r2SCAN predicts that Cd2ZnSe3 (#156) has a density of 5.455 g/cm³, a mean distance to the nearest neighbour of 2.552 Å, a lattice constant a of 4.215 Å, a lattice constant c of 10.43 Å and a mean distance from the Se site to its 4 nearest neighbours of 2.592 Å.